Calculated properties

Al6SnAu [P4/nmm], (2,2) superlattice
functional: GGA-PBEsol
formation energy: 0.0 eV atom⁻¹

SnS2 (tin(IV) sulfide), 2D form, bilayer, one layer rotated by 180°, S directly above S
functional: HSEsol
EA: 5.1 eV

ordered Sn0.25Si0.25Ge0.5 [P-4m2]
functional: GGA-PBE
a-axis lattice constant: 4.159 angstrom
unit-cell edge length c: 5.932 angstrom
volumetric mass density: 4.727 g/cm^3
average nearest-neighbor distance ⟨dNN⟩: 2.514 angstrom
mean Sn–neighbor distance (4 nearest neighbors): 2.641 angstrom

La2SbO2 [I4/mmm]
functional: MS2
remark: doubtful: it includes the strain energy of another functional's geometry
formation energy: -2.9 eV atom⁻¹

HfScV2Al4Sb4 [C222], (1,1) superlattice
functional: DFT-LDA
formation energy: -0.2 eV atom⁻¹

MoTe2 (molybdenum(IV) telluride), 2D form, bilayer, parallel stacking, Te over Te
functional: rev-vdW-DF2
calculated Eg (direct): 1.108 eV

WFe2Al [Fm-3m]
functional: GGA-PBE
net magnetic moment μ: 0.2 μB/atom

Mg3Zn3SSe5 [Cm], (2,2) superlattice
functional: r2SCAN meta-GGA
formation energy: -1.2 eV atom⁻¹

Ti2CoCu [P4/nmm]
functional: GGA-PBE
average DOS within approximately ±0.4 eV of the Fermi level: 0.937 states/eV per atom
spin polarisation in the vicinity of the Fermi level: -24.03 %
maximum site-projected spin moment: 1.287 μ_B

TiWAlC [P63mc]
functional: r2SCAN meta-GGA
cell volume per atom: 13 Å³ per atom

ordered Sn0.25Ge0.75Se0.5S0.5 [Pm], (1,1) superlattice
functional: PET-OMat-S (machine-learned potential)
cell volume per atom: 24 Å³ per atom

Au3CuSn2Sb2 [P2], (2,2) superlattice
functional: r2SCAN+rVV10
remark: doubtful: it includes the strain energy of another functional's geometry
formation energy: -0.1 eV atom⁻¹

LaYO3 [P-3m1], 2 + 2 superlattice
functional: optB88-vdW
cell volume per atom: 15 Å³ per atom

Mg2LiAu [Fm-3m], 1 + 1 superlattice
functional: PBE+D4
cell volume per atom: 17 Å³ per atom

CoNiPtCu3 [P3m1], 1 + 1 superlattice
functional: EAM (force field)
cell volume per atom: 12 Å³ per atom

AgCuNiSn [Pm], (4,4) superlattice
functional: GGA-PBEsol
volumetric mass density: 9.769 g/cm^3
average nearest-neighbor distance ⟨dNN⟩: 2.661 angstrom
a-axis lattice constant: 4.902 angstrom
lattice parameter b: 4.390 angstrom
unit-cell edge length c: 11.02 angstrom
angle between the a and c axes of the conventional cell: 90.74 °

ZrTiN2 [P4/mmm], 1 + 1 superlattice
functional: LAK
cell volume per atom: 11 Å³ per atom

Ga3PAsSb [Cm]
functional: PET-MAD-S 1.6 (machine-learned potential)
formation energy: -0.4 eV atom⁻¹

ordered Hf0.5Zr0.5SnO4 [P-1], (1,1) superlattice
functional: HSE06@PBE
calculated band gap: 4.4 eV

GaSe (gallium(II) selenide), 2D form, double layer, 180° relative rotation, Se facing a hollow of the other layer
functional: rev-vdW-DF2
EA: 4.3 eV

YFeCuNi3 [P-6m2]
functional: GGA-PBEsol
net magnetic moment μ: 0.5 μB/atom

CoNi3Al4Si4 [Cm], 2 + 2 superlattice
functional: DFT-LDA
mean Si–neighbor distance (4 nearest neighbors): 2.306 angstrom
mean Al–neighbor distance (4 nearest neighbors): 2.413 angstrom

CdI2 (cadmium(II) iodide), 2D form, double layer, interlayer rotation 180°, I over a subsurface I site
functional: GGA-PBE
calculated Eg (direct): 2.514 eV

ordered ScTa0.5Nb0.5RuFe [P4mm], (1,1) superlattice
functional: GGA-PBE
calculated band gap: 0.0 eV

MoS2 (molybdenum(IV) sulfide), 2D form
functional: HSE06 hybrid DFT
VBM depth below vacuum: 6.4 eV

PbSnSSe [R3m]
functional: GGA-PBE
cell volume per atom: 28 Å³ per atom

TiGaAl2Sb2As2 [Pmm2], 4 + 4 superlattice
functional: r2SCAN meta-GGA
maximum site-projected spin moment: 0.901 μ_B

SnGeS2Se2 [P3m1], 2 + 2 superlattice
functional: PBE+D3(BJ)
elastic modulus C44: 10.59 GPa
Voigt-Reuss-Hill Poisson ratio ν_VRH: 0.260

HfSeTe, 2D form, parallel-stacked bilayer, Te on top of Se
functional: PBE+D3(BJ)
average DOS within approximately ±0.2 eV of the Fermi level: 0.215 states/eV per atom
interlayer binding energy of the bilayer: 0.288 J m-2

GaS (gallium monosulfide), 2D form
functional: HSE06@PBE
EA: 3.5 eV

Sn [Fm-3m]
functional: GGA-PBE
polarization-averaged intraband plasma energy: 10.65 eV
ρ0λ averaged over transport directions: 6.573 10⁻¹⁶ Ω m²

CdInAlS4, 2D form, untwisted bilayer, S over a subsurface S site of the other layer
functional: PBE+D3(BJ)
remark: doubtful
EA: 4.2 eV